Calculated properties

Compound, Symmetry, Method, Result
SrZnAl3, #119, DFT-r2SCAN, mean net atomic charge of Sr from Bader analysis 1.32 e; mean net atomic charge of Zn from Bader analysis -0.74 e; mean net atomic charge of Al from Bader analysis -0.19 e
C11H9CeN2O7, #2, r2SCAN+rVV10, mean net atomic charge of N from Bader analysis -1.34 e; mean net atomic charge of H from Bader analysis 0.27 e; mean net atomic charge of Ce from Bader analysis 2.29 e; mean net atomic charge of C from Bader analysis 0.63 e; mean net atomic charge of O from Bader analysis -1.28 e
Mg2Pd2CuZn5, #127, DFT-r2SCAN, mean net atomic charge of Mg from Bader analysis 1.58 e; mean net atomic charge of Pd from Bader analysis -1.31 e; mean net atomic charge of Cu from Bader analysis -0.16 e; mean net atomic charge of Zn from Bader analysis -0.08 e
CrVO5, #62, r2SCAN+U, mean net atomic charge of Cr from Bader analysis 2.23 e; mean net atomic charge of V from Bader analysis 2.23 e; mean net atomic charge of O from Bader analysis -0.89 e
Fr3NaCd2F9, #164, DFT-r2SCAN, mean net atomic charge of Fr from Bader analysis 0.94 e; mean net atomic charge of Na from Bader analysis 0.91 e; mean net atomic charge of Cd from Bader analysis 1.56 e; mean net atomic charge of F from Bader analysis -0.76 e
Ge(SO4)2·2H2O, #14, r2SCAN+rVV10, mean net atomic charge of Ge from Bader analysis 2.67 e; mean net atomic charge of H from Bader analysis 0.68 e; mean net atomic charge of S from Bader analysis 4.08 e; mean net atomic charge of O from Bader analysis -1.36 e
Rh5Ir4Pt, #123, DFT-r2SCAN, mean net atomic charge of Rh from Bader analysis 0.13 e; mean net atomic charge of Ir from Bader analysis -0.10 e; mean net atomic charge of Pt from Bader analysis -0.24 e
GdCrO4, #98, r2SCAN+U, mean net atomic charge of Gd from Bader analysis 2.25 e; mean net atomic charge of Cr from Bader analysis 2.11 e; mean net atomic charge of O from Bader analysis -1.09 e
MnSe2O5, #60, r2SCAN+U, mean net atomic charge of Mn from Bader analysis 1.62 e; mean net atomic charge of Se from Bader analysis 2.09 e; mean net atomic charge of O from Bader analysis -1.16 e
VS2, #186, r2SCAN+rVV10, mean net atomic charge of V from Bader analysis 1.58 e; mean net atomic charge of S from Bader analysis -0.79 e
Na5Li3Ti2S8, C2/c, DFT-r2SCAN, mean net atomic charge of Na from Bader analysis 0.86 e; mean net atomic charge of Li from Bader analysis 0.89 e; mean net atomic charge of Ti from Bader analysis 1.80 e; mean net atomic charge of S from Bader analysis -1.32 e
BaNi2Sb2, #12, DFT-r2SCAN, mean net atomic charge of Ba from Bader analysis 1.29 e; mean net atomic charge of Ni from Bader analysis -0.28 e; mean net atomic charge of Sb from Bader analysis -0.36 e
Cs2HgSnI4, #12, r2SCAN+rVV10, mean net atomic charge of Cs from Bader analysis 0.80 e; mean net atomic charge of Hg from Bader analysis -0.06 e; mean net atomic charge of Sn from Bader analysis 1.00 e; mean net atomic charge of I from Bader analysis -0.64 e
Ag7ZnF12, R-3, DFT-r2SCAN, mean net atomic charge of Ag from Bader analysis 0.99 e; mean net atomic charge of Zn from Bader analysis 1.48 e; mean net atomic charge of F from Bader analysis -0.70 e
Nb3V2Ge3, P63/mcm, DFT-r2SCAN, mean net atomic charge of Nb from Bader analysis 0.76 e; mean net atomic charge of V from Bader analysis 0.79 e; mean net atomic charge of Ge from Bader analysis -1.29 e
C8H24Cl2N2Si4, #14, r2SCAN+rVV10, mean net atomic charge of N from Bader analysis -2.39 e; mean net atomic charge of H from Bader analysis 0.03 e; mean net atomic charge of Si from Bader analysis 3.04 e; mean net atomic charge of C from Bader analysis -0.82 e; mean net atomic charge of Cl from Bader analysis -0.80 e
Y5TiN6, #12, DFT-r2SCAN, mean net atomic charge of Y from Bader analysis 1.91 e; mean net atomic charge of Ti from Bader analysis 1.96 e; mean net atomic charge of N from Bader analysis -1.92 e
Ag7Au2, #189, DFT-r2SCAN, mean net atomic charge of Ag from Bader analysis 0.08 e; mean net atomic charge of Au from Bader analysis -0.30 e
Ba4PdBi8, #25, r2SCAN+rVV10, mean net atomic charge of Ba from Bader analysis 1.23 e; mean net atomic charge of Pd from Bader analysis -0.62 e; mean net atomic charge of Bi from Bader analysis -0.54 e
BaI2·2H2O, #15, DFT-r2SCAN, mean net atomic charge of Ba from Bader analysis 1.62 e; mean net atomic charge of O from Bader analysis -1.26 e; mean net atomic charge of H from Bader analysis 0.60 e; mean net atomic charge of I from Bader analysis -0.74 e
Cu3CoF8, #1, r2SCAN+U, mean net atomic charge of Cu from Bader analysis 1.46 e; mean net atomic charge of Co from Bader analysis 1.57 e; mean net atomic charge of F from Bader analysis -0.74 e
TlCuMn2Cl6, #15, r2SCAN+U+rVV10, mean net atomic charge of Tl from Bader analysis 0.77 e; mean net atomic charge of Cu from Bader analysis 0.68 e; mean net atomic charge of Mn from Bader analysis 1.41 e; mean net atomic charge of Cl from Bader analysis -0.71 e
Y2Co5B2, Cmcm, DFT-r2SCAN, mean net atomic charge of Y from Bader analysis 1.53 e; mean net atomic charge of Co from Bader analysis -0.42 e; mean net atomic charge of B from Bader analysis -0.49 e
BiCrO4, #65, r2SCAN+U, mean net atomic charge of Bi from Bader analysis 2.64 e; mean net atomic charge of Cr from Bader analysis 1.95 e; mean net atomic charge of O from Bader analysis -1.15 e
Sc20Si12C, #10, DFT-r2SCAN, mean net atomic charge of Sc from Bader analysis 1.44 e; mean net atomic charge of Si from Bader analysis -2.17 e; mean net atomic charge of C from Bader analysis -2.35 e
Sc10Sn3Sb3, #189, DFT-r2SCAN, mean net atomic charge of Sc from Bader analysis 1.29 e; mean net atomic charge of Sn from Bader analysis -2.22 e; mean net atomic charge of Sb from Bader analysis -2.09 e
Mg2In, #71, DFT-r2SCAN, mean net atomic charge of Mg from Bader analysis 1.24 e; mean net atomic charge of In from Bader analysis -2.48 e
Sc4Zr2C3S3, C2/c, DFT-r2SCAN, mean net atomic charge of Sc from Bader analysis 1.73 e; mean net atomic charge of Zr from Bader analysis 1.93 e; mean net atomic charge of C from Bader analysis -2.19 e; mean net atomic charge of S from Bader analysis -1.41 e
C2H6OSe, #2, r2SCAN+rVV10, mean net atomic charge of C from Bader analysis -0.30 e; mean net atomic charge of H from Bader analysis 0.08 e; mean net atomic charge of O from Bader analysis -1.12 e; mean net atomic charge of Se from Bader analysis 1.24 e
Sr2Pd5Sn3, #72, DFT-r2SCAN, mean net atomic charge of Sr from Bader analysis 1.44 e; mean net atomic charge of Pd from Bader analysis -0.73 e; mean net atomic charge of Sn from Bader analysis 0.26 e
La2TaRh3As4, #115, DFT-r2SCAN, mean net atomic charge of La from Bader analysis 1.57 e; mean net atomic charge of Ta from Bader analysis 1.08 e; mean net atomic charge of Rh from Bader analysis -0.63 e; mean net atomic charge of As from Bader analysis -0.58 e
Hf6IrAl2, #189, DFT-r2SCAN, mean net atomic charge of Hf from Bader analysis 0.90 e; mean net atomic charge of Ir from Bader analysis -2.69 e; mean net atomic charge of Al from Bader analysis -1.35 e